Simulation summary

Calculations on the Li–N complex (Li(Ga)–N(O)) in beta-gallia (C2/m, No. 12) (C1-symmetric configuration at the O (CN 3) and Ga (CN 4) positions, charge +2) with PBEsol at r2SCAN's lattice yield a mean distance from N to 2 O neighbours (for the defect's N, 80-site cell, one k-point) of 1.343 Å and a bond length Li-O (the shortest at the defect, 80-site cell, one k-point) of 1.752 Å.
Calculations on the N–Na complex (N(O)–Na(Zn)) in wurtzite zinc(II) oxide (P63mc, No. 186) (charge state +4, C1 symmetry) with HSE06 at r2SCAN's lattice (remark: further local modes may be missing) yield a mean distance from N to 2 O neighbours (for the defect's N) of 1.241 Å.